{"formula": "pristine rhodium (111) substrate", "case": "surface Rh atom (bonded to 9 Rh, and to Mo of the adsorbate; level with the adsorbate-free surface's top heavy atom) beside the adsorbed product of the step MoOCl4 → MoOCl3* + Cl*, θ = 1.01 nm⁻²", "xc": "PBEsol ΔSCF on r2SCAN+rVV10 geometries", "remark": "its lab check passed, but had no case like this; the product may have lower forms", "Rh 3d5/2 BE (vs. E_F, one-point calibration to experiment) [eV]": 307.23, "Rh 3d5/2 binding energy shift relative to the substrate peak [eV]": 0.01}